First-principles data

Formula; Symmetry; System; Functional; Average volume per atom [Å^3/atom]
TiPd2; I4/mmm; -; PET-OMAD-S (machine-learned potential); 14.9
GaAlBAs3; P3m1; at 5 GPa; WC; 18.8